HSE06-D3(BJ)//r2SCAN+rVV10 with a ωB97M-V cluster correction run on H-covered Si(110) with one adatom bound to each topmost Si, etch step F2(g) → F (on a further H) + F (on the site's own Si), with the surface's Si-Si (the named bond) and Si-H parted, which frees HF, with the surface's Si-Si formed (the first reaction of F2 near the Si-Si back bond of (*Si)(*SiH)2SiF), 1.25 nm² slab model (remark: not checked against measurements) finished: reaction energy from separated reactants to product = -6.06 eV
rev-vdW-DF2 run on SiH2(CH3)2(a) → SiH2CH3(a) + CH3(a) on the tungsten (110) surface (remark: it probably has a faster way to split) finished: TS Si···C distance (bond cleavage) = 2.42 Å, modulus of the imaginary harmonic frequency of the transition structure on a rigid slab = 270 cm^-1, net adsorbate charge at the transition state from Bader analysis = -0.71 e, zero-point energy correction to the forward activation energy = -0.04 eV
harmonic transition-state theory on r2SCAN+rVV10//rev-vdW-DF2 run on reaction Rh(acac)(cod)* → Rh(cod)* + acac* on Rh(211) precovered with 7.9 O per nm², 1.78 nm² cell, acac: acetylacetonate, cod: 1,5-cyclooctadiene (remark: the same calculation in rev-vdW-DF2 missed its lab check on clean surfaces' barriers; the surface itself rearranges; only an estimate, as no saddle converged; the slab's lower magnetic state isn't used; may be too fast, as any rise to the separated fragments isn't counted) finished: log10 k_fwd (s⁻¹) at 200 °C = 9.3, log10 k_fwd (s⁻¹) at 300 °C = 10.2, log10 k_fwd (s⁻¹) at 400 °C = 10.8
r2SCAN ΔSCF run on amorphous InGaZnO4 of low density (4.75 g/cm³), O atom (neighbours Ga at 1.86 Å (which has 4 O), Ga at 1.87 Å (4 O), In at 2.17 Å (5 O); 2.55 Å from the defect) at an O vacancy (charge +2; the missing O was bonded to 3 In and 1 Ga; nearest metals In at 2.0 Å, In at 2.2 Å, Ga at 2.4 Å, In at 2.8 Å and Zn at 3.6 Å) (remark: not checked against measurements; a learned potential made the glass; includes a lasting rearrangement of the glass; without the cell's charged background, about 0.2 eV higher per unit of positive charge) finished: O 1s core-level binding energy shift relative to the O average in the defect-free film = 0.60 eV